Q: What does OFR2 give for the (0001) surface plane of rhombohedral Ru (ruthenium) (space group R-3m, rhombohedral) (t_film = 4.3 Å)?
A: The surface energy is 2.70 J/m2.

Q: What does r²SCAN+SOC give for tetragonal SrAc2S2H4 (space group I4/mmm, tetragonal)?
A: The volume is 19.1 Å³/atom.

Task: estimate the HSEsol result for monoclinic BeHg5Te6(010) (space group Cm, monoclinic) (t_film = 20.2 Å).
Answer: ionization energy 5.35 eV

Task: estimate the PET-OMAD-S (machine-learned potential) result for monoclinic AuAgBiSe3 (space group P2_1/m, monoclinic).
Answer: formation energy -0.12 eV/atom

Q: What does DFT-PBEsol give for a neutral missing lead atom in trigonal Ba3ScPb2O9 (space group P-3m1, trigonal) (cell size N_atoms = 30) (remark: doubtful: the cell, or its vacuum, may be too small for this result)?
A: The density of states within about 0.4 eV of the Fermi level is 0.562 states/eV per atom.

Q: What does DFT-PBEsol give for the (10-10) surface of Sc4RhAu2Ag (space group R-3m) (5.4 Å film)?
A: The density of states within about 0.2 eV of the Fermi level is 0.899 states/eV per atom.

Q: What does hybrid DFT (HSE06) give for hexagonal CsSnBi(11-20) (space group P6_3mc, hexagonal) (t_film = 9.2 Å)?
A: The electron affinity is 2.74 eV.

Q: What does DFT-PBEsol give for orthorhombic TaW2Mo (space group Immm, orthorhombic)?
A: The bulk modulus is 285 GPa.

Q: What does DFT (r2SCAN) give for tetragonal K2TlVSe4(001) (space group I-42m, tetragonal) (t_film = 7.6 Å)?
A: The electron affinity is 4.03 eV.

Q: What does DFT-PBEsol give for a neutral missing palladium atom (site 1 of 2) in hexagonal Pd2Ni12Ge7 (space group P-6, hexagonal) (42-atom host supercell, chemical potentials taken from the elemental phases)?
A: The formation energy is 1.23 eV.

Task: estimate the DFT-PBEsol result for neutral silicon on the palladium site (11-fold site) in hexagonal BaPd6Si4 (space group P-6m2, hexagonal) (cell size N_atoms = 33).
Answer: density of states within about 0.4 eV of the Fermi level 0.419 states/eV per atom

Task: estimate the DFT-PBEsol result for a (100) slab of BaIn3Bi (~7 Å thick).
Answer: lattice constant a 4.880 Å, lattice constant b 13.40 Å, mean distance to the nearest neighbour 3.114 Å and height between the outermost atoms 5.228 Å

Q: What does DFT (r2SCAN) give for neutral interstitial boron in trigonal Mg3Y3AuAgCu (space group P3, trigonal) (cell size N_atoms = 27)?
A: The largest shift of a host atom is 0.273 Å.

Q: What does DFT-PBEsol give for tetragonal MgCdHg2S4 (space group I-42m, tetragonal)?
A: The computed widest gap near the Fermi level is 0.688 eV and the computed gap between filled and empty levels is 0.688 eV.

Task: estimate the DFT-PBEsol result for monoclinic YCoF5 (space group C2/c, monoclinic).
Answer: largest spin moment on one atom 2.607 μB

Q: What does hybrid DFT (HSE06) give for an aluminum substitutional on zinc (next to 3 Au and 9 Zn) in hexagonal AuZn5 (space group P-62m, hexagonal) (3.33% Al doping)?
A: The density of states within about 0.4 eV of the Fermi level is 0.204 states/eV per atom.

Q: What does BEEF-vdW give for orthorhombic Ba3Sr3Mg3ZnHg2N3 (space group Pmmm, orthorhombic)?
A: The volume is 27.2 Å³/atom.

Q: What does DFT (r2SCAN) give for monoclinic Cd2MgHg3Zn2S8 (space group C2, monoclinic)?
A: The mean electron effective mass is 0.13 m_e.

Q: What does hybrid DFT (HSE06) give for the (11-20) surface of Co3Ni (space group R-3m) (7.3 Å film)?
A: The work function is 4.23 eV.

Task: estimate the r²SCAN+D3(BJ) result for trigonal SnPt3S8 (space group P-3m1, trigonal).
Answer: density 6.720 g/cm³, mean distance to the nearest neighbour 2.406 Å, lattice constant a 7.146 Å, lattice constant c 5.366 Å, mean distance from Sn to its 6 nearest neighbours 2.545 Å and mean distance from Pt to its 6 nearest neighbours 2.394 Å

Q: What does HISS give for Sc substituting for Ca (8-fold site) in Ca4NiO6 (space group R-3c) (12.5% Sc) (remark: doubtful)?
A: The computed widest gap near the Fermi level is 2.743 eV.

Task: estimate the hybrid DFT (HSE06) result for a neutral aluminum interstitial in tetragonal BaZnAl3 (space group I4mm, tetragonal) (cell size N_atoms = 45).
Answer: density of states within about 0.4 eV of the Fermi level 0.257 states/eV per atom

Q: What does hybrid DFT (HSE06) give for a neutral Zr interstitial in Y2ZrP3 (space group I4/mmm) (30-atom cell) (remark: doubtful: the average over energy may be far from the value at the Fermi level itself, and can even change the other way)?
A: The density of states within about 0.4 eV of the Fermi level is 0.249 states/eV per atom.

Q: What does DFT-PBEsol give for hexagonal CmCl3(0001) (space group P6_3/m, hexagonal) (t_film = 4.1 Å)?
A: The largest spin moment on one atom is 6.596 μB.

Q: What does SOGGA give for monoclinic MgCdTeS (space group Cm, monoclinic)?
A: The volume is 28.1 Å³/atom.

Task: estimate the vdW-DF3-opt2 result for Y2PtGa2 (space group C2/m).
Answer: density of states within about 0.2 eV of the Fermi level 0.660 states/eV per atom

Q: What does DFT-PBEsol give for tetragonal CrCu8(110) (space group I4/mmm, tetragonal) (t_film = 10.8 Å) (remark: doubtful: the result may have an error that comes from the set-up or the analysis)?
A: The largest spin moment on one atom is 3.029 μB.

Task: estimate the WC result for cubic RuFeRhGa (space group F-43m, cubic).
Answer: density of states within about 0.2 eV of the Fermi level 0.513 states/eV per atom, mean Fermi velocity 3.492 10⁵ m/s, spin polarisation near the Fermi level 76.30 % and largest spin moment on one atom 3.038 μB

Q: What does r²SCAN+rVV10 give for monoclinic In2GaP3 (space group Cm, monoclinic) (remark: doubtful: it includes the strain energy of another functional's geometry)?
A: The formation energy is -0.37 eV/atom.

Q: What does hybrid DFT (HSE06) give for hexagonal Ba2Ag2AsSb (space group P-6m2, hexagonal) (remark: doubtful)?
A: The computed widest gap near the Fermi level is 0.395 eV.

Task: estimate the DFT-PBEsol result for Sb substituting for Zr in Zr2Si (space group I4/mcm) (1 in 16).
Answer: substitution energy 1.19 eV

Task: estimate the MS0 result for YSb4Te7 (space group P-3m1).
Answer: density of states within about 0.4 eV of the Fermi level 0.377 states/eV per atom